When Co2 K1 P2 (I4/mmm, no. 139) is calculated with r²SCAN, the shear elastic modulus is 44 GPa and the Young's modulus (Y) is 107 GPa.
When Ge1 N4 Ti5 (P6₃/mmc, no. 194) is calculated with r²SCAN, the shear elastic modulus is 147 GPa and the Young's modulus (Y) is 366 GPa.